At the PBEsol level, tetragonal CaAl4 (space group I4/mmm) shows a formation energy of -0.2 eV per atom.
According to r2SCAN, of the electrons alone, at long wavelengths, Bi6MoO12 (space group R-3) has a RI of 2.565 and an optical anisotropy Δn of 0.029.
According to r2SCAN+U, rock salt NiO has an OER overpotential of 0.75 V, a ΔG(OH* → O*) of 1.98 eV, an OH* binding free energy ΔG_OH of 1.96 eV and an absolute difference between 1.6 eV and the free energy change of the OH-to-O step of 0.38 eV.
At the r2SCAN level, the (101) surface plane of tetragonal Fe4Co (space group I4/mmm) shows an electron work function of 3.9 eV.